First-principles data

DFT (PBEsol) run on Rb2Cu2STe (space group Amm2), N substituting for S, 1 in 6 finished: energy of substitution = 3.6 eV
r2SCAN meta-GGA run on ZrTi3N4 (space group I4/mmm), (1 0 0) slab, thickness t = 10.8 Å finished: average nearest-neighbor distance = 2.100 angstrom, slab thickness d between the centres of the outermost atoms = 8.835 angstrom, minimum atomic pair distance r_min = 2.034 angstrom
DFT (PBEsol) run on tetragonal WO3 (space group P4/ncc), Cd substituting for W, 1 in 8 (remark: doubtful: the moment doesn't fit the electron count, so bands are partly filled on this k-mesh) finished: computed width of the largest electronic gap close to EF = 1.223 eV, computed gap between the highest occupied and lowest unoccupied levels = 0.000 eV; vs measured: undoped WO3 (monoclinic, P21/c): band gap 2.8 eV
r2SCAN meta-GGA run on Ta4Rh5In (space group P4/mmm), (1 1 0) slab, thickness t = 8.1 Å finished: average DOS within approximately ±0.2 eV of the Fermi level = 0.800 states/eV per atom